With DFT-r2SCAN, we obtain for Rb2Li3Cl5 in Immm a distance to the convex hull of 40 meV per atom, a cohesive energy of the solid of 3.37 eV atom⁻¹ and a mass density of 2.47 g cm⁻³.

Calculations on Al2PdIrFe2Ti2 in P-4m2, no. 115 with DFT-r2SCAN yield an atomic volume of 13.5 Å³/atom.